Computed values

AgB2Mg2Rh5 [P4/mbm] | r²SCAN | Mg-site Vzz -0.31 ×10²¹ V/m² | EFG asymmetry (Mg) 0.86 | magnitude of e²qQ/h at the Mg site 1.50 MHz | highest Mg NQR frequency 0.405 MHz | Ag-site Vzz -3.29 ×10²¹ V/m² | EFG asymmetry (Ag) 0.00
C9H17CoN6 [P-1] | r2SCAN+rVV10 | Co-site Vzz -6.90 ×10²¹ V/m² | EFG asymmetry (Co) 0.99 | magnitude of e²qQ/h at the Co site 70.1 MHz | highest Co NQR frequency 13.4 MHz
CaMg4Ge2 [P42/mnm] | r²SCAN | Ca-site Vzz 0.70 ×10²¹ V/m² | EFG asymmetry (Ca) 0.16 | magnitude of e²qQ/h at the Ca site 0.688 MHz | highest Ca NQR frequency 0.147 MHz | Mg-site Vzz 0.70 ×10²¹ V/m² | EFG asymmetry (Mg) 0.92
FePtAl [Cmcm] | r²SCAN | Fe-site Vzz 4.00 ×10²¹ V/m² | EFG asymmetry (Fe) 0.29 | Al-site Vzz 0.64 ×10²¹ V/m² | EFG asymmetry (Al) 0.85 | magnitude of e²qQ/h at the Al site 2.27 MHz | highest Al NQR frequency 0.615 MHz
CCr6N3 [R3] | r²SCAN | C-site Vzz -0.23 ×10²¹ V/m² | EFG asymmetry (C) 0.83
Na2S [Pnma] | r²SCAN | S-site Vzz 0.63 ×10²¹ V/m² | EFG asymmetry (S) 0.54 | magnitude of e²qQ/h at the S site 1.06 MHz | highest S NQR frequency 0.557 MHz
C8H12Br2Se [C2/c] | r2SCAN+rVV10 | Se-site Vzz -56.7 ×10²¹ V/m² | EFG asymmetry (Se) 0.38 | Br-site Vzz 64.7 ×10²¹ V/m² | EFG asymmetry (Br) 0.02 | magnitude of e²qQ/h at the Br site 483 MHz | highest Br NQR frequency 241 MHz
Ge2Hf5Sn [I4/mcm] | r²SCAN | Sn-site Vzz 3.74 ×10²¹ V/m² | EFG asymmetry (Sn) 0.00 | Ge-site Vzz 7.52 ×10²¹ V/m² | EFG asymmetry (Ge) 0.60 | magnitude of e²qQ/h at the Ge site 35.6 MHz | highest Ge NQR frequency 5.76 MHz
CuSr4 [Pm-3m] | r²SCAN | Cu-site Vzz 0.00 ×10²¹ V/m²
H4PdRb2 [P4_2/mnm] | r²SCAN | Rb-site Vzz 1.83 ×10²¹ V/m² | EFG asymmetry (Rb) 0.00 | magnitude of e²qQ/h at the Rb site 5.91 MHz | highest Rb NQR frequency 2.96 MHz
Fr2Po4RbTa [I-42m] | r2SCAN+rVV10 | Ta-site Vzz 0.20 ×10²¹ V/m² | EFG asymmetry (Ta) 0.00 | magnitude of e²qQ/h at the Ta site 15.5 MHz | highest Ta NQR frequency 3.31 MHz | Po-site Vzz 8.96 ×10²¹ V/m² | EFG asymmetry (Po) 0.25
Cl6K4Sr [R-3c] | r2SCAN+rVV10 | Sr-site Vzz -0.27 ×10²¹ V/m² | EFG asymmetry (Sr) 0.00 | magnitude of e²qQ/h at the Sr site 1.97 MHz | highest Sr NQR frequency 0.329 MHz | Cl-site Vzz 0.94 ×10²¹ V/m² | EFG asymmetry (Cl) 0.65